Formula, Space group, Case, Method, ⟨ε⊥⟩ [%]
Hf3Pt2SSe9, P3m1, +0.5% strain applied along the [1-100] axis, r2SCAN+rVV10, -0.133
α-GeTe, -, -0.5% strain applied along the [1-100] axis, HSE06 hybrid DFT, 0.172